hydroxylated α-cristobalite SiO2(101) (4.9 OH/nm², single silanols), etch step (*O)2ZrF2 + H2O(g) → (*O)ZrF2(OH)···*OH (H2O adding across the Zr-O back bond; once the site has reacted with 1 HF; Zr in place of the reacting Si atom; the site also has a dative bond to *OH), simulation box with 1.63 nm² in-plane area; r2SCAN+rVV10 (remark: charges from the smooth valence density); sum of the Bader charges of the atoms from the gas phase at the TS: 0.01 e; combined Bader charge of the atoms originally in the gas phase, with the products still adsorbed: 0.03 e